DFT results

Formula, Space group, Case, Method, Remark, Result
Pt7 Sc1, #225, "neutral Sc vacancy (V(Sc)), Pt-rich environment, 32 atoms per supercell", TM, doubtful: it includes the strain energy of another functional's geometry, formation energy 0.50 eV
Fe5 Si1 (110), #123, 7.9 Å thick layer, SevenNet-0 (machine-learned potential), -, surface energy 1.42 J/m²
Hg1 Mg1 Se3 Te1 Zn2, #8, -, HSE, -, density 5.570 g/cm³; mean distance to the nearest neighbour 2.541 Å; lattice constant a 8.397 Å; lattice constant b 8.454 Å; lattice constant c 7.360 Å; β of the conventional cell 124.7 °
Sn4S5Te3, Pm, "neutral Sn vacancy (site 2 of 4), 24-atom cell, from the pure elements", HSE06+D3(BJ), doubtful: it includes the strain energy of another functional's geometry, formation energy 2.43 eV
TaMo3, P4/mmm, "neutral Ta-on-Mo antisite (next to 8 Mo), 32-atom cell", r²SCAN, -, density of states within about 0.4 eV of the Fermi level 0.496 states/eV per atom
Cl1 O4 P1 U1 (001), #63, 3.5 Å thick layer, r²SCAN, -, electron affinity 4.85 eV
epsilon1-Cu3Ge (100), -, 4.2 Å thick layer, r²SCAN, -, calculated band gap 0.00 eV
Se3 Te4 Y8 Zn1, #166, "neutral Te self-interstitial (Te(i)), 32-atom host supercell, chemical potentials taken from the elemental phases", r²SCAN, doubtful, formation energy 1.19 eV
Sn1 Zr2, -, "slab model of the (100) surface, ≈8 Å thick, Sn → Pb substitution at the outermost Sn sites", r²SCAN, -, work function 3.88 eV
RuCuAl3, I4mm, "neutral Ru-on-Cu antisite, 25-atom cell", DFT-LDA, -, density of states within about 0.4 eV of the Fermi level 0.235 states/eV per atom
antifluorite Li2O, -, "Si-for-O substitution (Si(O)), on 1 of 16 sublattice sites", PBEsol+SOC, -, "net spin moment of the cell 1.997 μB; largest spin moment on one atom 0.483 μB; largest orbital moment on one atom, in size 0.049 μB"
cristobalite-type PNO, #24, "Si-for-P substitution (Si(P)), on 1 of 12 sublattice sites", GGA-PBEsol, -, net spin moment of the cell 1 μB; largest spin moment on one atom 0.214 μB
InGa3P4, Amm2, -, HSE, -, calculated widest gap near the Fermi level 1.900 eV; calculated gap between filled and empty levels 1.900 eV
Al1 Co1 Ru1, #216, -, PBEsol+DMFT, -, largest lasting moment of a d shell in the paramagnet 1.001 μB; largest instantaneous moment of a d shell 1.714 μB
Ir2 Mg1 Rh1 Y3 Zn2, #38, "neutral Mg vacancy (V(Mg)), cell size N_atoms = 36", HISS, -, density of states within about 0.4 eV of the Fermi level 0.347 states/eV per atom
Cd1 S2 Zn1, #8, -, BEEF-vdW, doubtful: it includes the strain energy of another functional's geometry, formation energy -0.76 eV per atom